DFT results

Calculations on the initial uptake of dicarbonyl(cyclopentadienyl)(ethyl)ruthenium with no inhibitor on Si(100)-(2×1), with one H on each dimer atom versus amorphous SiO2 with 4.1 OH per nm² (precursor at 10 Pa) with transition-state theory on rev-vdW-DF2//r2SCAN+rVV10 (no better than guessing on published processes) (remark: this method missed its lab check on sticking probabilities; first steps on ideal surfaces, not a film's selectivity; one patch of a glass that a learned potential made; the slab has a lower form; this approach missed its lab check on selectivity; uptake on SiO2 is rough) yield a log₁₀[r<sub>uptake</sub>(H-terminated Si)/r<sub>uptake</sub>(SiO<sub>2</sub>)] at 150 °C of -13.3, a log₁₀[r<sub>uptake</sub>(H-terminated Si)/r<sub>uptake</sub>(SiO<sub>2</sub>)] at 250 °C of -10.6 and a log₁₀[r<sub>uptake</sub>(H-terminated Si)/r<sub>uptake</sub>(SiO<sub>2</sub>)] at 350 °C of -8.8.